Computed values

trigonal Mg3IrCu2 (P-3m1) by rev-vdW-DF2 -> average DOS within approximately ±0.4 eV of the Fermi level 0.317 states/eV per atom
rock salt TaC, cadmium substituting for tantalum, 1 in every 27 substituted by r²SCAN+SOC -> average DOS within approximately ±0.4 eV of the Fermi level 0.271 states/eV per atom